First-principles data

Within r2SCAN+rVV10, the band of the Hf-O stretch of O bonded to C and Hf (mixed with the O-C stretch of CH3 bonded to O; 2 modes per cell) at the reacting site before the step O-Hf(OMe)3* + H2S → O-Hf(OMe)2(SH)* + MeOH (earlier: Hf(OMe)4 monomer binds at O-H and loses OMe as MeOH) on α-cristobalite SiO2(101) with 4.9 single silanols per nm² (1.6 nm² cell) (remark: not checked against measurements; less sure, as it couples to atoms that were held) is found to have an infrared intensity (per cell, field normal to the surface) of 32 km/mol.